Q: What does PBEsol give for a neutral copper interstitial (Cu_i) in KCuO (I4/mmm) (36-atom supercell, elemental reference states)?
A: The energy of formation is 2.10 eV.

Task: estimate the PBE0 result for Ge4BiSb3Te10 (Pm) (remark: doubtful).
Answer: calculated bandgap 1.23 eV